DFT results

| Crystal | Space group | Case | Functional | Remark | Result | expt. |
|---|---|---|---|---|---|---|
| ordered In0.25Ga0.25Al0.5As0.5Sb0.5 | Pm | - | PET-OMat-S+D3(BJ) (machine-learned potential) | - | volume 27.3 Å³/atom | - |
| ZrMoTeO8 | P3m1 | 2D slab, N = 2 layers | HSE06@PBE | - | theoretical band gap 5.14 eV | - |
| Hf2ZrTiO8 | C222 | - | DFT (PBE) | - | mean distance from Ti to its 6 nearest neighbours 1.999 Å | - |
| Ga6N5P | P3m1 | neutral Li interstitial, 36-atom cell | AM05 | - | density of states within about 0.4 eV of the Fermi level 0.097 states/eV per atom | - |
| RuO2 | Pa-3 | - | AM05 | doubtful: it includes the strain energy of another functional's geometry | formation energy -1.07 eV/atom | RuO2 (P42/mnm): formation enthalpy = -305 kJ/mol |
| Fe2CoNi | P4/mmm | (1 1 0) slab, 6.1-Å-thick slab | DFT (PBE) | - | magnetic moment 2.01 μB/atom | - |
| Hf4CN3 | Pm-3m | neutral C vacancy, 32-atom cell, from the pure elements | DFT (PBEsol) | - | formation energy 1.68 eV | - |
| SnGeTe3Se | - | sheet | DFT (PBE) | - | formation energy -0.01 eV/atom | - |
| ordered Ge0.5Si0.5O2 | C222_1 | point defect F_O (site 2 of 2), 1/16 substitution | RPBE | - | net spin moment of the cell 1 μB; largest spin moment on one atom 0.238 μB | - |
| TiAl4 | Immm | (0 0 1) slab, 21.1-Å-thick slab | EAM (force field) | - | surface energy 0.96 J/m2 | - |
| YRh3C | Pm-3m | neutral C vacancy, 40-atom cell | DFT (PBEsol) | doubtful: the moment doesn't fit the electron count, so bands are partly filled on this k-mesh | net spin moment of the cell 0.659 μB; largest spin moment on one atom 0.034 μB | - |
| rock-salt AgCl | - | neutral point defect Ag_i, 32-atom simulation cell, Ag-rich chemical potentials | MACE-MPA-0+D3(BJ) (machine-learned potential) | - | formation energy 1.14 eV | - |
| RhNiAs | P4/nmm | (1 0 0) slab, 7.1-Å-thick slab | r2SCAN meta-GGA | - | work function 4.83 eV | - |
| AuGa | - | slab model of the (001) surface, thickness of about 13 Å, with substitution of the outermost Ga by Sn | DFT (PBEsol) | - | mean distance to the nearest neighbour 2.623 Å; height between the outermost atoms 12.19 Å; distance from a replaced site to the nearest atom of the rest of the film 2.800 Å | - |
| wurtzite InN | P63mc | C substituting for N, 12.5% C | DFT (PBE) | doubtful | net spin moment of the cell 0.231 μB; largest spin moment on one atom 0.075 μB | - |
| NbWS4 | Cm | - | r2SCAN+D3(BJ) | - | volume 18.5 Å³/atom | - |